crystal  symmetry  case  method  remark  on-site IFC along the stiffest principal axis (rest of the lattice fixed) [eV/Å²]  on-site force constant along the intermediate principal axis (all other atoms fixed) [eV/Å²]  minimum principal value of the onsite force-constant tensor Φii (all other atoms clamped) [eV/Å²]
zinc blende SiGe  F-43m  complex of a substitutional boron impurity at the silicon site and interstitial oxygen (B(Si)–O(i)), an ordered alloy, charge -1, C1 but nearly Cs symmetry, atom: the defect's O, with 1 Si and 1 Ge as neighbours  DFT-r2SCAN  the structure may be metastable in r2SCAN  49.8  4.13  0.94
hexagonal La2O3  P-3m1  N on O's site next to N on O's site, charge +4, at a 4-fold site of O, Ci but nearly C2h symmetry, atom: the other of the defect's two N, with 1 N and 4 La as neighbours  DFT-r2SCAN  -  130.8  6.71  1.05
4H-SiC  -  complex of a substitutional scandium impurity at the silicon site and interstitial oxygen (Sc(Si)–O(i)), 4H polytype, charge +1, C1 but nearly Cs symmetry, atom: the defect's O, with 1 C, 1 Si and 1 Sc as neighbours  DFT-r2SCAN  the ground state's spin is unsure  48.9  21.1  4.39
diamond (C)  -  complex of oxygen on a lattice site and sulfur on a lattice site (O(C)–S(C)), charge +1, Cs symmetry, atom: the defect's S, with 3 C as neighbours  DFT-r2SCAN  -  48.1  45.9  31.2